Simulation summary

[PBEsol (partly with r²SCAN force constants) + T-matrix and Boltzmann transport] monoclinic Ga2O3, Ca replacing Ga, octahedral Ga site, charge -1, no free-carrier scattering, 1e20 defects/cm³, averaged over directions (remark: the same calculation in r2SCAN missed its lab check on dopants that give free carriers; the defect's scattering is probably a little low): lattice thermal conductivity κ_L at room temperature including only the force-constant perturbation of the defect = 14.8 W/mK
[HSE06 (partly with r²SCAN force constants) + T-matrix and Boltzmann transport] bixbyite In2O3 [Ia-3], As replacing O, charge +1, As relaxed off the site, no free-carrier scattering (remark: the same calculation in r2SCAN missed its lab check on dopants that give free carriers; the defect's scattering is probably a little low; rough, as it's largely extrapolated to long waves): k_L (300 K, defect conc. 1e21 cm⁻³) = 5.21 W/mK
[HSE06 (partly with r²SCAN force constants) + T-matrix and Boltzmann transport] zincite (ZnO), Ga replacing Zn, charge +1, no free-carrier scattering, 1e20 defects/cm³ (remark: the same calculation in r2SCAN missed its lab check on dopants that give free carriers; the defect's scattering is probably a little low): κ_L (⊥ c, 300 K) = 49.5 W/mK, κ_L ∥ c at room temperature = 51.1 W/mK
[r²SCAN + T-matrix and Boltzmann transport] 4H-SiC [P6_3mc], Na replacing Si, 4H polytype, quasi-cubic (k) Si site, charge -3, no free-carrier scattering, 1e20 defects/cm³, averaged over directions (remark: this method missed its lab check on dopants that give free carriers; the defect's scattering is probably a little low): lattice thermal conductivity κ_L at room temperature for a boundary mean free path of 20 nm = 24.3 W/mK, lattice thermal conductivity κ_L at room temperature for a boundary mean free path of 100 nm = 51.9 W/mK, lattice thermal conductivity κ_L at room temperature for a boundary mean free path of 1000 nm = 103 W/mK
[PBEsol (partly with r²SCAN force constants) + T-matrix and Boltzmann transport] ZnInGaO4 [R3m], Al on Ga's site, ordered model, neutral, 1e20 defects/cm³, averaged over directions (remark: the same calculation in r2SCAN missed its lab check; the real, disordered material conducts heat much less well): lattice thermal conductivity κ_L at room temperature for a boundary mean free path of 20 nm = 5.24 W/mK, lattice thermal conductivity κ_L at room temperature for a boundary mean free path of 100 nm = 9.42 W/mK, lattice thermal conductivity κ_L at room temperature for a boundary mean free path of 1000 nm = 16.1 W/mK
[HSE06 (partly with r²SCAN force constants) + T-matrix and Boltzmann transport] zinc-blende BP, As replacing B, neutral, 1e20 defects/cm³ (remark: the same calculation in r2SCAN missed its lab check; rough, as its electronic state depends on the k-points; the force constants are rough): phonon thermal conductivity at room temperature with the defect's mass mismatch but unchanged force constants = 183 W/mK, lattice thermal conductivity κ_L at room temperature including only the force-constant perturbation of the defect = 186 W/mK
[r²SCAN + T-matrix and Boltzmann transport] zinc-blende InP [F-43m], Ti replacing In, charge +1, no free-carrier scattering, 1e20 defects/cm³ (remark: this method missed its lab check on dopants that give free carriers; the defect's scattering is probably a little low): lattice thermal conductivity κ_L at room temperature including only the force-constant perturbation of the defect = 34.0 W/mK
[HSE06 (partly with r²SCAN force constants) + T-matrix and Boltzmann transport] corundum (Al2O3), interstitial P atom, charge +3, no free-carrier scattering, 1e20 defects/cm³, averaged over directions (remark: the same calculation in r2SCAN missed its lab check on dopants that give free carriers; the defect's scattering is probably a little low): lattice thermal conductivity κ_L at room temperature for a boundary mean free path of 20 nm = 9.31 W/mK, lattice thermal conductivity κ_L at room temperature for a boundary mean free path of 100 nm = 14.3 W/mK, lattice thermal conductivity κ_L at room temperature for a boundary mean free path of 1000 nm = 21.3 W/mK
[HSE06 (partly with r²SCAN force constants) + T-matrix and Boltzmann transport] cubic AlAs, La replacing Al, neutral, 1e20 defects/cm³ (remark: the same calculation in r2SCAN missed its lab check; from a small supercell, whose images affect the defect strongly): phonon thermal conductivity at room temperature with the defect's mass mismatch but unchanged force constants = 37.8 W/mK, lattice thermal conductivity κ_L at room temperature including only the force-constant perturbation of the defect = 28.0 W/mK
[HSE06 (partly with r²SCAN force constants) + T-matrix and Boltzmann transport] AlSb [F-43m], As replacing Sb, neutral (remark: the same calculation in r2SCAN missed its lab check): lattice heat conductivity for 1 × 10¹⁷ defects per cubic centimetre at room temperature = 68.5 W/mK, phonon heat conductivity for 1 × 10¹⁸ defects per cubic centimetre at room temperature = 67.7 W/mK, lattice thermal conductivity κ_l (300 K, 1e19 defects/cm³) = 61.4 W/mK, phonon thermal conductivity at room temperature and a defect density of 1 × 10²⁰ cm⁻³ = 41.6 W/mK, k_L (300 K, defect conc. 1e21 cm⁻³) = 19.7 W/mK
[r²SCAN + T-matrix and Boltzmann transport] cubic BAs, interstitial Al atom, charge +1, no free-carrier scattering, 1e20 defects/cm³ (remark: this method missed its lab check on dopants that give free carriers; rough, as its electronic state depends on the k-points): lattice thermal conductivity κ_L at room temperature for a boundary mean free path of 20 nm = 15.6 W/mK, lattice thermal conductivity κ_L at room temperature for a boundary mean free path of 100 nm = 34.4 W/mK, lattice thermal conductivity κ_L at room temperature for a boundary mean free path of 1000 nm = 63.1 W/mK
[r²SCAN + T-matrix and Boltzmann transport] diamond (C), substitutional Re, charge -1, no free-carrier scattering, 1e20 defects/cm³ (remark: this method missed its lab check on dopants that give free carriers): lattice thermal conductivity κ_L at room temperature for a boundary mean free path of 20 nm = 61.6 W/mK, lattice thermal conductivity κ_L at room temperature for a boundary mean free path of 100 nm = 164 W/mK, lattice thermal conductivity κ_L at room temperature for a boundary mean free path of 1000 nm = 301 W/mK